According to PET-OMAD-S (machine-learned potential), Sn5SiGe6 (space group P31m) (shear strain of +4.5% between the [1-100] and [11-20] directions) has an energy difference ΔE with respect to the unstrained lattice of 4.390 meV/atom and a τ of 1.153 GPa.